DFT results

| crystal | space group | case | functional | E_vac − EF [eV] |
|---|---|---|---|---|
| (101)-oriented Al8Mn4Zr surface | I4/mmm | terminated by a half layer of Al over Al and Mn2Al2 | r2SCAN | 4.3 |
| (010)-oriented LaNi4Y2Zn2 surface | C2/m | terminated by LaNi4Y2Zn2 over LaNi4Y2Zn2 | r2SCAN | 3.4 |
| NiCuSb2 | P-3m1 | (10-11) surface, ending in Ni over Sb | r2SCAN | 4.4 |
| (001)-oriented B2CFe2Y2 surface | C2/m | terminated by Y over B | r2SCAN | 2.2 |
| (0001)-oriented Al5Ba3 surface | P63/mmc | terminated by Ba over Al | r2SCAN | 2.2 |
| PtCu2Zn | P4/mmm | (111) surface, ending in PtCu2Zn over PtCu2Zn | r2SCAN | 4.9 |
| (001)-oriented AsTi3 surface | P42/n | terminated by As (out of TiAs) over Ti (out of TiAs) and Ti | r2SCAN | 3.9 |
| ErAl2 | Fd-3m | (110) surface, ending in half a plane of Al over ErAl | r2SCAN | 4.0 |